First-principles data

2H-WSe2, H–N complex (H_{i}–N_{Se}), 2H polytype, at the measured lattice, charge 0, atom: Se with 3 W at 2.52 to 2.54 Å, 3.2 Å from the defect by DFT (r2SCAN) => ground-state partial charge on selenium from Bader analysis -0.56 e, Bader charge difference Δq of Se (defective minus pristine crystal) -0.01 e
Ru (space group #194), Se substituting for Ru at the unstable stacking fault for 1/3[1-100] slip on (0001) by DFT (r2SCAN) => Q_Bader(Se), site nearest the fault plane -0.37 e, distance between selenium and its closest atom, for Se on the site nearest the fault plane 2.633 Å, Bader charge of Se far from the fault -0.34 e, shortest interatomic distance to Se at a site far from the fault 2.673 Å, relaxation volume at a bulk-like site far from the fault plane 2.5 Å^3
Si (space group #227), Se_Si at the (111) CTB, q = 0 by r2SCAN (VASP) => Q_Bader(Se), site nearest the fault plane -0.8 e, minimum Se–Si separation for the site nearest the fault plane 2.537 Å, distance of the Se atom from its nominal position when occupying the site nearest the fault plane 0.00 Å, Bader charge of Se far from the fault -0.8 e, distance from Se to its nearest Si neighbor in the bulk-like region far from the fault 2.538 Å, distance of the Se atom from its ideal site in the bulk-like region far from the fault 0.00 Å
CdTe (space group #216), Se_Te at the (111) CTB, rotation-type twin, total supercell charge 0 by DFT (r2SCAN) => Q_Bader(Se), site nearest the fault plane -0.82 e, distance between selenium and its closest atom, for Se on the site nearest the fault plane 2.696 Å, Bader charge of Se far from the fault -0.82 e, shortest interatomic distance to Se at a site far from the fault 2.696 Å, relaxation volume at a bulk-like site far from the fault plane -13.9 Å^3
GaP (space group #216), selenium replacing phosphorus at the intrinsic stacking fault on the (111) plane, q = +1 by r2SCAN (VASP) => Q_Bader(Se), site nearest the fault plane -0.8 e, minimum Se–Ga separation for the site nearest the fault plane 2.532 Å, distance of the Se atom from its nominal position when occupying the site nearest the fault plane 0.00 Å, Bader charge of Se far from the fault -0.7 e, distance from Se to its nearest Ga neighbor in the bulk-like region far from the fault 2.529 Å, distance of the Se atom from its ideal site in the bulk-like region far from the fault 0.00 Å
AlN (space group #186), Se_N at the (10-10) IDB* inversion domain boundary, q = +1 by DFT (r2SCAN) => Q_Bader(Se), site nearest the fault plane -1.69 e, distance between selenium and its closest atom, for Se on the site nearest the fault plane 2.247 Å, Bader charge of Se far from the fault -1.69 e, shortest interatomic distance to Se at a site far from the fault 2.27 Å
ZnO (space group P63mc), Se on O's site at the I2 stacking fault on (0001), charge 0 by DFT (r2SCAN) => Q_Bader(Se), site nearest the fault plane -0.87 e, distance between selenium and its closest atom, for Se on the site nearest the fault plane 2.331 Å, Bader charge of Se far from the fault -0.88 e, shortest interatomic distance to Se at a site far from the fault 2.331 Å, relaxation volume at a bulk-like site far from the fault plane 15.3 Å^3
GaAs (space group #216), selenium replacing arsenic at the intrinsic stacking fault on the (111) plane, q = +1 by r2SCAN (VASP) => Q_Bader(Se), site nearest the fault plane -0.8 e, minimum Se–Ga separation for the site nearest the fault plane 2.568 Å, distance of the Se atom from its nominal position when occupying the site nearest the fault plane 0.00 Å, Bader charge of Se far from the fault -0.7 e, distance from Se to its nearest Ga neighbor in the bulk-like region far from the fault 2.566 Å, distance of the Se atom from its ideal site in the bulk-like region far from the fault 0.00 Å